{"compound": "Nd₄TlTe₃", "space_group": "I4/mmm, #139", "method": "r2SCAN+rVV10", "mass per unit volume [g/cm3]": 7.59, "ΔE vs. competing phases [meV/atom]": -11, "density of states at the Fermi level [per eV per atom]": 0.31}
{"compound": "Zr4AlN2", "space_group": "Cmcm", "system": "(023) surface", "method": "r2SCAN+rVV10", "surface energy [J/m²]": 2.12}